Simulation summary

HSE06-D3(BJ)//r2SCAN+rVV10 with a ωB97M-V cluster correction gives the reaction O-WCl4* + N2H4 → O-WCl3(NHNH2)* + HCl (co-reactant's ligand exchange; following O-H* + WCl5 → O-WCl4* + HCl; the grafted W is bonded to one O and one OH of the surface) on α-cristobalite SiO2(101) with single silanols (one OH per surface Si) at 4.9 per nm² (1.63 nm² surface cell) (remark: not checked against measurements) a binding energy before reaction (negative if bound) of -1.77 eV.